Calculated properties

monoclinic CuBaBSe$_3$ (space group C2/m), (001) face, thickness t = 14.1 Å by DFT-PBEsol → E$_{vac}$ − E$_{CBM}$ 3.72 eV
Cr (space group Im-3m) by DFT (LDA) → mean density of states in a window of roughly ±0.4 eV centred on E$_F$ 0.772 states/eV per atom
Hf2ZrIrAu2Al3 (space group Amm2), neutral Zr vacancy, 36-atom cell, from the pure elements by OFR2 (remark: doubtful: it includes the strain energy of another functional's geometry) → E$_{form}$ 3.59 eV
cubic ZnNiY$_2$ (space group Fm$\bar{3}$m), (110) face, thickness t = 7.3 Å by hybrid DFT (HSE06) → mean density of states in a window of roughly ±0.2 eV centred on E$_F$ 0.694 states/eV per atom